Computed values

RPBE on r²SCAN+rVV10 geometries run on one Y atom on free-standing graphene with a six-atom hole (one ring) whose 6 rim atoms each carry one F (remark: the same calculation in r2SCAN+rVV10 missed its lab check; a lower state that displaces an atom of the sheet isn't counted) finished: binding energy (at its deepest site, against the free atom, positive if bound) = 1.51 eV, energy relative to an adatom on the pristine sheet (at its deepest site) = -0.56 eV
PBEsol on rescaled r²SCAN geometries run on Mo (Im-3m), C-F pair, with C interstitial and F substituting off-center for Mo,, 108-site supercell, C–F distance 2.32 Å, no shared host neighbors, C coordinated by 5 Mo and F by 3 Mo (remark: not checked against measurements; may include binding to the vacancy beside F; the interaction reaches far, so further shells and periodic images may matter) finished: binding energy (positive if they attract) = 0.791 eV
rev-vdW-DF2 on r²SCAN+rVV10 geometries run on single O atom on suspended single-layer h-BN containing a double vacancy (remark: barely checked against measurements) finished: binding energy (at its deepest site, against the free atom, positive if bound) = 8.91 eV, energy relative to ½ O2 (at its deepest site) = -5.85 eV, energy relative to an adatom on the pristine sheet (at its deepest site) = -6.98 eV
RPBE on rescaled r²SCAN geometries run on Ru (P6_3/mmc), Ni_Ru + O_i defect complex, 96-atom host supercell, defects separated by 1.79 Å, no host atom adjacent to both, 3 ruthenium atoms next to the oxygen (remark: not checked against measurements) finished: binding energy (positive if they attract) = 0.294 eV
DFT (r2SCAN) run on RuAl intermetallic (Pm-3m), Mn_Al + O_i defect complex, CsCl prototype, 108-site supercell, pair distance 1.95 Å, no common host neighbour, O coordinated by 1 Al (remark: not checked against measurements; the lone Mn would take another site where the host is poor in Ru) finished: binding energy (positive if they attract) = -0.450 eV
RPBE on r²SCAN+rVV10 geometries run on one Ga atom on free-standing monolayer 1H-MoSe2 with a vacancy of one Mo and three of its Se neighbours (cut from the upper face) (remark: the same calculation in r2SCAN+rVV10 missed its lab check) finished: binding energy (at its deepest site, against the free atom, positive if bound) = 2.41 eV, energy relative to the free atom (at the transition state for passing through) = -1.71 eV, energy relative to an adatom on the pristine sheet (at its deepest site) = -1.83 eV, energy relative to an adatom on the pristine sheet (at the transition state for passing through) = -1.13 eV
rev-vdW-DF2 on r²SCAN+rVV10 geometries run on atomic F (one atom) on free-standing graphene with a single-ring hexavacancy lined by 6 O atoms in place of its rim carbons (remark: barely checked against measurements) finished: binding energy (at its deepest site, against the free atom, positive if bound) = 2.63 eV, energy relative to ½ F2 (at its deepest site) = -1.45 eV, energy relative to an adatom on the pristine sheet (at its deepest site) = -0.73 eV
PBEsol on rescaled r²SCAN geometries run on Co (Fm-3m), Mn-F pair (Mn on Co's site and F off-centre on a vacant Co site), 108-site supercell, 3.76 Å apart, on lattice sites 4.30 Å apart, sharing 2 host neighbours, F beside 4 Co (remark: the same calculation in r2SCAN missed its lab check on indium's pairs in Cu and Ag; may include binding to the vacancy beside F) finished: binding energy (positive if they attract) = 0.008 eV
RPBE on r²SCAN+rVV10 geometries run on one Bi atom on defect-free freestanding single-layer 1T-SnS2 (remark: the same calculation in r2SCAN+rVV10 missed its lab check; may not be converged; a lower state that displaces an atom of the sheet isn't counted) finished: binding energy (at its deepest site, against the free atom, positive if bound) = 0.44 eV
r²SCAN+rVV10 run on one P atom on free-standing monolayer h-BN with a four-atom hole (one N and its three neighbours) (remark: barely checked against measurements) finished: binding energy (at its deepest site, against the free atom, positive if bound) = 8.45 eV
RPBE on r²SCAN+rVV10 geometries run on single Zr atom on freestanding 1T-ZrS2 monolayer with one S vacancy in the top S layer (remark: the same calculation in r2SCAN+rVV10 missed its lab check) finished: binding energy (at its deepest site, against the free atom, positive if bound) = 5.72 eV, energy relative to the free atom (at the transition state for passing through) = -3.67 eV, energy relative to an adatom on the pristine sheet (at its deepest site) = -0.46 eV, energy relative to an adatom on the pristine sheet (at the transition state for passing through) = 1.59 eV
RPBE on rescaled r²SCAN geometries run on NiSi (nickel silicide) (Pnma), C_Ni–N_Ni defect pair, with both C and N off-center,, MnP structure type, 96-site cell, pair separation 2.80 Å (site separation 2.65 Å), no common host neighbour, C with 4 Si neighbours, N with 3 Si and 1 Ni neighbours (remark: not checked against measurements; may include binding to the vacancies beside the guests; the interaction reaches far, so further shells and periodic images may matter) finished: binding energy (positive if they attract) = 1.149 eV